Relaxed structures from a DFT study of these cases:
- a 2-atom Pd cluster on bare TiC(100)
- a single Pd adatom on bare TiC(100)
- a 3-atom Pd cluster on bare TiC(100)
- a 4-atom Pd cluster on bare TiC(100)
- a 5-atom Pd cluster on bare TiC(100)
- a 6-atom Pd cluster on bare TiC(100)

They can include metastable forms and reference structures, such as a clean host or a free molecule. Learned potentials proposed many of the starting structures, and made any amorphous part.

A slab (C52Pd5Ti52), relaxed in PBEsol with the first 52 atoms held:
109
Lattice="11.0156 0 0 0 11.0156 0 0 0 25" pbc="T T F"
C 0 0 2
Ti 2.118 0.424 2
C 4.237 0.847 2
Ti 6.355 1.271 2
C 8.474 1.695 2
Ti 10.592 2.118 2
C 1.695 2.542 2
Ti 3.813 2.966 2
C 5.932 3.389 2
Ti 8.05 3.813 2
C 10.168 4.237 2
Ti 1.271 4.66 2
C 3.389 5.084 2
Ti 5.508 5.508 2
C 7.626 5.932 2
Ti 9.745 6.355 2
C 0.847 6.779 2
Ti 2.966 7.202 2
C 5.084 7.626 2
Ti 7.202 8.05 2
C 9.321 8.474 2
Ti 0.424 8.897 2
C 2.542 9.321 2
Ti 4.66 9.745 2
C 6.779 10.168 2
Ti 8.897 10.592 2
Ti 0 0 4.16
C 2.118 0.424 4.16
Ti 4.237 0.847 4.16
C 6.355 1.271 4.16
Ti 8.474 1.695 4.16
C 10.592 2.118 4.16
Ti 1.695 2.542 4.16
C 3.813 2.966 4.16
Ti 5.932 3.389 4.16
C 8.05 3.813 4.16
Ti 10.168 4.237 4.16
C 1.271 4.66 4.16
Ti 3.389 5.084 4.16
C 5.508 5.508 4.16
Ti 7.626 5.932 4.16
C 9.745 6.355 4.16
Ti 0.847 6.779 4.16
C 2.966 7.202 4.16
Ti 5.084 7.626 4.16
C 7.202 8.05 4.16
Ti 9.321 8.474 4.16
C 0.424 8.897 4.16
Ti 2.542 9.321 4.16
C 4.66 9.745 4.16
Ti 6.779 10.168 4.16
C 8.897 10.592 4.16
C 11.013 0.002 6.287
Ti 2.115 0.425 6.268
C 4.234 0.854 6.293
Ti 6.357 1.275 6.271
C 8.476 1.697 6.287
Ti 10.592 2.118 6.266
C 1.692 2.54 6.287
Ti 3.811 2.962 6.271
C 5.934 3.383 6.293
Ti 8.053 3.812 6.269
C 10.171 4.234 6.287
Ti 1.27 4.657 6.268
C 3.383 5.074 6.295
Ti 5.508 5.504 6.302
C 7.637 5.925 6.295
Ti 9.749 6.353 6.271
C 0.841 6.776 6.293
Ti 2.962 7.202 6.302
C 5.084 7.626 6.287
Ti 7.206 8.051 6.302
C 9.328 8.476 6.293
Ti 0.419 8.899 6.271
C 2.531 9.327 6.295
Ti 4.66 9.748 6.302
C 6.785 10.179 6.295
Ti 8.898 10.596 6.268
Ti 11.006 0.013 8.348
Ti 8.486 1.704 8.348
Ti 1.682 2.533 8.348
Ti 10.178 4.224 8.348
Ti 4.227 0.871 8.364
Ti 5.941 3.366 8.364
Ti 3.355 5.033 8.375
C 5.52 5.461 8.399
Ti 7.678 5.897 8.375
Ti 0.824 6.769 8.364
C 2.919 7.191 8.399
Ti 5.084 7.626 8.381
C 7.249 8.062 8.399
Ti 9.344 8.483 8.364
Ti 2.491 9.355 8.375
C 4.649 9.791 8.399
Ti 6.813 10.22 8.375
C 2.1 0.43 8.461
C 6.368 1.282 8.46
C 10.592 2.118 8.459
C 3.8 2.955 8.46
C 8.068 3.807 8.461
C 1.265 4.642 8.461
C 9.756 6.343 8.46
C 0.412 8.91 8.46
C 8.903 10.61 8.461
Pd 5.463 5.743 10.344
Pd 3.201 7.247 10.344
Pd 6.967 8.006 10.344
Pd 4.705 9.509 10.344
Pd 5.084 7.626 12.148

A slab (C52Pd6Ti52), relaxed in r2SCAN+rVV10 with the first 52 atoms held:
110
Lattice="11.0156 0 0 0 11.0156 0 0 0 25" pbc="T T F"
C 0 0 2
Ti 2.118 0.424 2
C 4.237 0.847 2
Ti 6.355 1.271 2
C 8.474 1.695 2
Ti 10.592 2.118 2
C 1.695 2.542 2
Ti 3.813 2.966 2
C 5.932 3.389 2
Ti 8.05 3.813 2
C 10.168 4.237 2
Ti 1.271 4.66 2
C 3.389 5.084 2
Ti 5.508 5.508 2
C 7.626 5.932 2
Ti 9.745 6.355 2
C 0.847 6.779 2
Ti 2.966 7.202 2
C 5.084 7.626 2
Ti 7.202 8.05 2
C 9.321 8.474 2
Ti 0.424 8.897 2
C 2.542 9.321 2
Ti 4.66 9.745 2
C 6.779 10.168 2
Ti 8.897 10.592 2
Ti 0 0 4.16
C 2.118 0.424 4.16
Ti 4.237 0.847 4.16
C 6.355 1.271 4.16
Ti 8.474 1.695 4.16
C 10.592 2.118 4.16
Ti 1.695 2.542 4.16
C 3.813 2.966 4.16
Ti 5.932 3.389 4.16
C 8.05 3.813 4.16
Ti 10.168 4.237 4.16
C 1.271 4.66 4.16
Ti 3.389 5.084 4.16
C 5.508 5.508 4.16
Ti 7.626 5.932 4.16
C 9.745 6.355 4.16
Ti 0.847 6.779 4.16
C 2.966 7.202 4.16
Ti 5.084 7.626 4.16
C 7.202 8.05 4.16
Ti 9.321 8.474 4.16
C 0.424 8.897 4.16
Ti 2.542 9.321 4.16
C 4.66 9.745 4.16
Ti 6.779 10.168 4.16
C 8.897 10.592 4.16
C 11.01 0.004 6.319
Ti 2.118 0.427 6.309
C 4.239 0.854 6.317
Ti 6.359 1.277 6.283
C 8.474 1.699 6.309
Ti 10.59 2.12 6.283
C 1.692 2.543 6.316
Ti 3.813 2.966 6.285
C 5.934 3.389 6.316
Ti 8.052 3.812 6.283
C 10.167 4.233 6.309
Ti 1.267 4.654 6.283
C 3.387 5.077 6.317
Ti 5.508 5.505 6.309
C 7.632 5.928 6.319
Ti 9.743 6.351 6.285
C 0.843 6.771 6.317
Ti 2.962 7.197 6.304
C 5.085 7.626 6.311
Ti 7.207 8.051 6.309
C 9.321 8.474 6.323
Ti 0.419 8.896 6.309
C 2.541 9.321 6.311
Ti 4.663 9.75 6.303
C 6.784 10.176 6.317
Ti 8.898 10.596 6.285
Ti 10.971 0.037 8.404
Ti 4.264 0.896 8.404
Ti 8.477 1.71 8.385
Ti 1.681 2.558 8.396
Ti 5.946 3.373 8.396
Ti 10.165 4.222 8.386
Ti 3.363 5.035 8.404
Ti 7.67 5.895 8.405
Ti 0.814 6.725 8.404
Ti 5.093 7.622 8.403
Ti 9.321 8.473 8.41
Ti 2.533 9.326 8.404
Ti 6.813 10.222 8.404
C 2.105 0.447 8.461
C 6.363 1.288 8.496
C 10.582 2.122 8.504
C 3.813 2.966 8.505
C 8.059 3.81 8.504
C 1.262 4.643 8.496
C 5.52 5.484 8.461
C 9.748 6.334 8.506
C 2.953 7.183 8.452
C 7.228 8.052 8.454
C 0.398 8.895 8.454
C 4.672 9.764 8.452
C 8.893 10.613 8.506
Pd 2.289 0.135 10.415
Pd 5.341 5.794 10.416
Pd 3.018 7.319 10.43
Pd 6.931 8.1 10.412
Pd 0.697 8.847 10.412
Pd 4.614 9.633 10.43

A slab (C52Pd6Ti52), relaxed in r2SCAN+rVV10 with the first 52 atoms held:
110
Lattice="11.0156 0 0 0 11.0156 0 0 0 25" pbc="T T F"
C 0 0 2
Ti 2.118 0.424 2
C 4.237 0.847 2
Ti 6.355 1.271 2
C 8.474 1.695 2
Ti 10.592 2.118 2
C 1.695 2.542 2
Ti 3.813 2.966 2
C 5.932 3.389 2
Ti 8.05 3.813 2
C 10.168 4.237 2
Ti 1.271 4.66 2
C 3.389 5.084 2
Ti 5.508 5.508 2
C 7.626 5.932 2
Ti 9.745 6.355 2
C 0.847 6.779 2
Ti 2.966 7.202 2
C 5.084 7.626 2
Ti 7.202 8.05 2
C 9.321 8.474 2
Ti 0.424 8.897 2
C 2.542 9.321 2
Ti 4.66 9.745 2
C 6.779 10.168 2
Ti 8.897 10.592 2
Ti 0 0 4.16
C 2.118 0.424 4.16
Ti 4.237 0.847 4.16
C 6.355 1.271 4.16
Ti 8.474 1.695 4.16
C 10.592 2.118 4.16
Ti 1.695 2.542 4.16
C 3.813 2.966 4.16
Ti 5.932 3.389 4.16
C 8.05 3.813 4.16
Ti 10.168 4.237 4.16
C 1.271 4.66 4.16
Ti 3.389 5.084 4.16
C 5.508 5.508 4.16
Ti 7.626 5.932 4.16
C 9.745 6.355 4.16
Ti 0.847 6.779 4.16
C 2.966 7.202 4.16
Ti 5.084 7.626 4.16
C 7.202 8.05 4.16
Ti 9.321 8.474 4.16
C 0.424 8.897 4.16
Ti 2.542 9.321 4.16
C 4.66 9.745 4.16
Ti 6.779 10.168 4.16
C 8.897 10.592 4.16
C 0.004 0 6.311
Ti 2.118 0.422 6.285
C 4.232 0.844 6.317
Ti 6.355 1.269 6.316
C 8.48 1.689 6.316
Ti 10.598 2.117 6.287
C 1.696 2.539 6.309
Ti 3.811 2.963 6.288
C 5.923 3.382 6.314
Ti 8.052 3.811 6.325
C 10.179 4.231 6.316
Ti 1.275 4.66 6.289
C 3.381 5.082 6.313
Ti 5.503 5.51 6.321
C 7.626 5.933 6.311
Ti 9.747 6.356 6.325
C 0.852 6.782 6.316
Ti 2.961 7.204 6.291
C 5.072 7.632 6.319
Ti 7.201 8.052 6.325
C 9.327 8.482 6.32
Ti 0.424 8.899 6.289
C 2.539 9.321 6.312
Ti 4.657 9.743 6.293
C 6.777 10.172 6.326
Ti 8.9 10.595 6.294
Ti 0.017 0.003 8.39
Ti 4.197 0.83 8.401
Ti 8.524 1.674 8.417
Ti 1.703 2.533 8.389
Ti 5.878 3.376 8.418
C 8.075 3.785 8.438
Ti 10.226 4.21 8.411
Ti 3.36 5.078 8.403
C 5.457 5.495 8.424
Ti 7.626 5.936 8.427
C 9.788 6.365 8.44
Ti 0.866 6.787 8.406
Ti 5.029 7.652 8.423
C 7.189 8.091 8.441
Ti 9.357 8.52 8.418
Ti 2.53 9.326 8.392
Ti 6.773 10.167 8.421
C 2.118 0.421 8.492
C 6.335 1.248 8.463
C 10.612 2.109 8.49
C 3.795 2.954 8.493
C 1.28 4.648 8.492
C 2.949 7.212 8.496
C 0.428 8.91 8.498
C 4.635 9.741 8.505
C 8.922 10.597 8.498
Pd 6.54 1.614 10.397
Pd 8.001 3.962 10.417
Pd 5.738 5.502 10.395
Pd 9.479 6.233 10.409
Pd 7.233 7.795 10.408
Pd 7.612 5.864 12.231

A slab (C52Pd6Ti52), relaxed in RPBE with the first 52 atoms held:
110
Lattice="11.0156 0 0 0 11.0156 0 0 0 25" pbc="T T F"
C 0 0 2
Ti 2.118 0.424 2
C 4.237 0.847 2
Ti 6.355 1.271 2
C 8.474 1.695 2
Ti 10.592 2.118 2
C 1.695 2.542 2
Ti 3.813 2.966 2
C 5.932 3.389 2
Ti 8.05 3.813 2
C 10.168 4.237 2
Ti 1.271 4.66 2
C 3.389 5.084 2
Ti 5.508 5.508 2
C 7.626 5.932 2
Ti 9.745 6.355 2
C 0.847 6.779 2
Ti 2.966 7.202 2
C 5.084 7.626 2
Ti 7.202 8.05 2
C 9.321 8.474 2
Ti 0.424 8.897 2
C 2.542 9.321 2
Ti 4.66 9.745 2
C 6.779 10.168 2
Ti 8.897 10.592 2
Ti 0 0 4.16
C 2.118 0.424 4.16
Ti 4.237 0.847 4.16
C 6.355 1.271 4.16
Ti 8.474 1.695 4.16
C 10.592 2.118 4.16
Ti 1.695 2.542 4.16
C 3.813 2.966 4.16
Ti 5.932 3.389 4.16
C 8.05 3.813 4.16
Ti 10.168 4.237 4.16
C 1.271 4.66 4.16
Ti 3.389 5.084 4.16
C 5.508 5.508 4.16
Ti 7.626 5.932 4.16
C 9.745 6.355 4.16
Ti 0.847 6.779 4.16
C 2.966 7.202 4.16
Ti 5.084 7.626 4.16
C 7.202 8.05 4.16
Ti 9.321 8.474 4.16
C 0.424 8.897 4.16
Ti 2.542 9.321 4.16
C 4.66 9.745 4.16
Ti 6.779 10.168 4.16
C 8.897 10.592 4.16
C 11.011 0.003 6.349
Ti 2.118 0.426 6.338
C 4.238 0.853 6.347
Ti 6.359 1.277 6.308
C 8.474 1.699 6.335
Ti 10.59 2.12 6.307
C 1.693 2.542 6.343
Ti 3.813 2.966 6.309
C 5.934 3.39 6.343
Ti 8.052 3.811 6.307
C 10.168 4.233 6.335
Ti 1.267 4.655 6.308
C 3.388 5.079 6.347
Ti 5.508 5.505 6.338
C 7.631 5.928 6.349
Ti 9.744 6.351 6.309
C 0.844 6.772 6.348
Ti 2.963 7.199 6.337
Ti 7.205 8.051 6.338
Ti 0.421 8.896 6.338
Ti 4.662 9.748 6.337
C 6.782 10.175 6.347
Ti 8.898 10.596 6.31
C 5.085 7.626 6.352
C 9.321 8.474 6.351
C 2.541 9.321 6.352
Ti 8.477 1.71 8.435
Ti 1.68 2.56 8.446
Ti 5.946 3.371 8.446
Ti 10.165 4.222 8.435
Ti 10.97 0.039 8.457
C 2.106 0.449 8.541
Ti 4.264 0.897 8.457
Ti 3.362 5.034 8.457
C 5.52 5.482 8.54
Ti 7.672 5.893 8.457
Ti 0.813 6.724 8.458
C 2.952 7.181 8.534
Ti 5.095 7.619 8.482
C 7.228 8.052 8.533
Ti 9.321 8.473 8.46
C 0.398 8.895 8.533
Ti 2.531 9.328 8.482
C 4.673 9.766 8.534
Ti 6.813 10.223 8.458
C 6.365 1.29 8.564
C 10.581 2.123 8.572
C 3.813 2.966 8.572
C 8.06 3.808 8.572
C 1.261 4.642 8.564
C 9.748 6.333 8.573
C 8.893 10.614 8.573
Pd 2.252 0.197 10.533
Pd 5.375 5.734 10.533
Pd 3 7.286 10.543
Pd 6.994 8.093 10.528
Pd 0.633 8.853 10.528
Pd 4.63 9.664 10.543

A slab (C52Pd6Ti52), relaxed in PBEsol with the first 52 atoms held:
110
Lattice="11.0156 0 0 0 11.0156 0 0 0 25" pbc="T T F"
C 0 0 2
Ti 2.118 0.424 2
C 4.237 0.847 2
Ti 6.355 1.271 2
C 8.474 1.695 2
Ti 10.592 2.118 2
C 1.695 2.542 2
Ti 3.813 2.966 2
C 5.932 3.389 2
Ti 8.05 3.813 2
C 10.168 4.237 2
Ti 1.271 4.66 2
C 3.389 5.084 2
Ti 5.508 5.508 2
C 7.626 5.932 2
Ti 9.745 6.355 2
C 0.847 6.779 2
Ti 2.966 7.202 2
C 5.084 7.626 2
Ti 7.202 8.05 2
C 9.321 8.474 2
Ti 0.424 8.897 2
C 2.542 9.321 2
Ti 4.66 9.745 2
C 6.779 10.168 2
Ti 8.897 10.592 2
Ti 0 0 4.16
C 2.118 0.424 4.16
Ti 4.237 0.847 4.16
C 6.355 1.271 4.16
Ti 8.474 1.695 4.16
C 10.592 2.118 4.16
Ti 1.695 2.542 4.16
C 3.813 2.966 4.16
Ti 5.932 3.389 4.16
C 8.05 3.813 4.16
Ti 10.168 4.237 4.16
C 1.271 4.66 4.16
Ti 3.389 5.084 4.16
C 5.508 5.508 4.16
Ti 7.626 5.932 4.16
C 9.745 6.355 4.16
Ti 0.847 6.779 4.16
C 2.966 7.202 4.16
Ti 5.084 7.626 4.16
C 7.202 8.05 4.16
Ti 9.321 8.474 4.16
C 0.424 8.897 4.16
Ti 2.542 9.321 4.16
C 4.66 9.745 4.16
Ti 6.779 10.168 4.16
C 8.897 10.592 4.16
C 11.01 0.004 6.297
Ti 2.118 0.428 6.289
C 4.239 0.855 6.294
Ti 6.36 1.278 6.263
C 8.475 1.699 6.285
Ti 10.59 2.12 6.263
C 1.692 2.542 6.292
Ti 3.813 2.966 6.266
C 5.934 3.389 6.292
Ti 8.052 3.811 6.263
C 10.167 4.232 6.285
Ti 1.266 4.653 6.263
C 3.387 5.076 6.294
Ti 5.508 5.504 6.289
C 7.632 5.928 6.297
Ti 9.743 6.351 6.266
C 0.841 6.77 6.294
Ti 2.962 7.196 6.282
C 5.085 7.626 6.287
Ti 7.207 8.052 6.289
C 9.321 8.474 6.3
Ti 0.419 8.896 6.289
C 2.541 9.321 6.287
Ti 4.664 9.751 6.282
C 6.785 10.177 6.294
Ti 8.899 10.597 6.266
Ti 8.478 1.71 8.343
Ti 10.164 4.221 8.343
Ti 10.971 0.038 8.365
C 2.106 0.451 8.428
Ti 4.267 0.898 8.363
Ti 1.681 2.559 8.356
Ti 5.946 3.372 8.356
Ti 3.359 5.034 8.363
C 5.52 5.48 8.427
Ti 7.67 5.894 8.365
Ti 0.813 6.722 8.363
C 2.949 7.176 8.408
Ti 5.09 7.623 8.36
C 7.23 8.053 8.419
Ti 9.321 8.473 8.371
C 0.395 8.894 8.419
Ti 2.536 9.324 8.36
C 4.676 9.77 8.407
Ti 6.814 10.225 8.363
C 6.366 1.291 8.458
C 10.582 2.122 8.466
C 3.813 2.966 8.468
C 8.06 3.809 8.466
C 1.26 4.64 8.458
C 9.747 6.332 8.469
C 8.895 10.615 8.469
Pd 6.898 8.1 10.349
Pd 0.729 8.847 10.348
Pd 2.296 0.108 10.353
Pd 5.332 5.822 10.353
Pd 3.029 7.332 10.36
Pd 4.601 9.617 10.36

A slab (C52Pd6Ti52), relaxed in RPBE with the first 52 atoms held:
110
Lattice="11.0156 0 0 0 11.0156 0 0 0 25" pbc="T T F"
C 0 0 2
Ti 2.118 0.424 2
C 4.237 0.847 2
Ti 6.355 1.271 2
C 8.474 1.695 2
Ti 10.592 2.118 2
C 1.695 2.542 2
Ti 3.813 2.966 2
C 5.932 3.389 2
Ti 8.05 3.813 2
C 10.168 4.237 2
Ti 1.271 4.66 2
C 3.389 5.084 2
Ti 5.508 5.508 2
C 7.626 5.932 2
Ti 9.745 6.355 2
C 0.847 6.779 2
Ti 2.966 7.202 2
C 5.084 7.626 2
Ti 7.202 8.05 2
C 9.321 8.474 2
Ti 0.424 8.897 2
C 2.542 9.321 2
Ti 4.66 9.745 2
C 6.779 10.168 2
Ti 8.897 10.592 2
Ti 0 0 4.16
C 2.118 0.424 4.16
Ti 4.237 0.847 4.16
C 6.355 1.271 4.16
Ti 8.474 1.695 4.16
C 10.592 2.118 4.16
Ti 1.695 2.542 4.16
C 3.813 2.966 4.16
Ti 5.932 3.389 4.16
C 8.05 3.813 4.16
Ti 10.168 4.237 4.16
C 1.271 4.66 4.16
Ti 3.389 5.084 4.16
C 5.508 5.508 4.16
Ti 7.626 5.932 4.16
C 9.745 6.355 4.16
Ti 0.847 6.779 4.16
C 2.966 7.202 4.16
Ti 5.084 7.626 4.16
C 7.202 8.05 4.16
Ti 9.321 8.474 4.16
C 0.424 8.897 4.16
Ti 2.542 9.321 4.16
C 4.66 9.745 4.16
Ti 6.779 10.168 4.16
C 8.897 10.592 4.16
C 0.004 0 6.337
Ti 2.118 0.422 6.309
C 4.232 0.844 6.344
Ti 6.354 1.27 6.343
C 8.479 1.689 6.347
Ti 10.598 2.117 6.312
C 1.696 2.54 6.335
Ti 3.811 2.963 6.313
C 5.925 3.383 6.348
C 10.177 4.232 6.345
Ti 1.275 4.659 6.313
C 3.382 5.082 6.341
C 0.852 6.782 6.343
Ti 2.961 7.204 6.315
C 5.074 7.631 6.348
C 9.326 8.481 6.349
Ti 0.425 8.899 6.312
C 2.539 9.321 6.338
Ti 4.657 9.744 6.316
Ti 8.9 10.595 6.318
Ti 8.051 3.812 6.356
Ti 5.505 5.509 6.353
C 7.626 5.933 6.35
Ti 9.746 6.356 6.355
Ti 7.202 8.051 6.354
C 6.777 10.171 6.354
Ti 0.017 0.002 8.439
Ti 4.195 0.831 8.449
Ti 1.702 2.533 8.438
Ti 2.531 9.327 8.441
C 6.335 1.248 8.542
Ti 8.522 1.673 8.472
Ti 5.879 3.374 8.48
C 8.074 3.785 8.518
Ti 10.226 4.208 8.463
Ti 3.358 5.078 8.452
C 5.458 5.497 8.506
Ti 7.627 5.937 8.503
C 9.787 6.364 8.519
Ti 0.869 6.787 8.455
Ti 5.029 7.654 8.475
C 7.191 8.09 8.519
Ti 9.359 8.521 8.469
Ti 6.773 10.168 8.47
C 2.117 0.421 8.563
C 10.613 2.108 8.561
C 3.793 2.954 8.564
C 1.279 4.649 8.562
C 2.95 7.212 8.566
C 0.43 8.91 8.569
C 4.635 9.743 8.574
C 8.922 10.597 8.567
Pd 6.506 1.561 10.513
Pd 8.019 3.947 10.528
Pd 5.705 5.503 10.511
Pd 9.522 6.257 10.524
Pd 7.229 7.836 10.521
Pd 7.618 5.876 12.406

A slab (C52Pd6Ti52), relaxed in PBEsol with the first 52 atoms held:
110
Lattice="11.0156 0 0 0 11.0156 0 0 0 25" pbc="T T F"
C 0 0 2
Ti 2.118 0.424 2
C 4.237 0.847 2
Ti 6.355 1.271 2
C 8.474 1.695 2
Ti 10.592 2.118 2
C 1.695 2.542 2
Ti 3.813 2.966 2
C 5.932 3.389 2
Ti 8.05 3.813 2
C 10.168 4.237 2
Ti 1.271 4.66 2
C 3.389 5.084 2
Ti 5.508 5.508 2
C 7.626 5.932 2
Ti 9.745 6.355 2
C 0.847 6.779 2
Ti 2.966 7.202 2
C 5.084 7.626 2
Ti 7.202 8.05 2
C 9.321 8.474 2
Ti 0.424 8.897 2
C 2.542 9.321 2
Ti 4.66 9.745 2
C 6.779 10.168 2
Ti 8.897 10.592 2
Ti 0 0 4.16
C 2.118 0.424 4.16
Ti 4.237 0.847 4.16
C 6.355 1.271 4.16
Ti 8.474 1.695 4.16
C 10.592 2.118 4.16
Ti 1.695 2.542 4.16
C 3.813 2.966 4.16
Ti 5.932 3.389 4.16
C 8.05 3.813 4.16
Ti 10.168 4.237 4.16
C 1.271 4.66 4.16
Ti 3.389 5.084 4.16
C 5.508 5.508 4.16
Ti 7.626 5.932 4.16
C 9.745 6.355 4.16
Ti 0.847 6.779 4.16
C 2.966 7.202 4.16
Ti 5.084 7.626 4.16
C 7.202 8.05 4.16
Ti 9.321 8.474 4.16
C 0.424 8.897 4.16
Ti 2.542 9.321 4.16
C 4.66 9.745 4.16
Ti 6.779 10.168 4.16
C 8.897 10.592 4.16
C 0.004 0 6.286
Ti 2.118 0.422 6.263
C 4.232 0.844 6.293
Ti 6.354 1.269 6.294
C 8.48 1.688 6.293
Ti 10.599 2.116 6.265
C 1.696 2.539 6.284
Ti 3.809 2.963 6.266
C 5.923 3.382 6.29
Ti 8.052 3.81 6.3
C 10.179 4.231 6.292
Ti 1.276 4.659 6.267
C 3.38 5.082 6.289
Ti 5.502 5.51 6.296
C 7.626 5.933 6.287
Ti 9.748 6.356 6.301
C 0.853 6.782 6.292
Ti 2.96 7.205 6.269
C 5.072 7.633 6.296
Ti 7.201 8.053 6.301
C 9.327 8.482 6.297
Ti 0.425 8.899 6.267
C 2.539 9.321 6.286
Ti 4.656 9.744 6.271
C 6.777 10.172 6.303
Ti 8.901 10.595 6.272
Ti 0.017 0.002 8.346
Ti 1.702 2.532 8.345
Ti 2.531 9.326 8.347
Ti 4.196 0.831 8.357
C 6.333 1.247 8.429
Ti 8.526 1.673 8.374
Ti 5.876 3.378 8.375
C 8.076 3.782 8.399
Ti 10.227 4.207 8.368
Ti 3.358 5.078 8.36
C 5.453 5.497 8.388
Ti 7.625 5.935 8.381
C 9.791 6.365 8.405
Ti 0.868 6.787 8.363
Ti 5.029 7.653 8.38
C 7.189 8.094 8.405
Ti 9.358 8.52 8.375
Ti 6.774 10.168 8.378
C 2.117 0.421 8.456
C 10.614 2.107 8.453
C 3.793 2.954 8.457
C 1.28 4.648 8.456
C 2.949 7.212 8.46
C 0.429 8.91 8.462
C 4.634 9.743 8.468
C 8.923 10.597 8.462
Pd 6.548 1.628 10.334
Pd 5.745 5.502 10.335
Pd 9.47 6.231 10.348
Pd 7.234 7.781 10.347
Pd 7.993 3.968 10.356
Pd 7.61 5.863 12.16
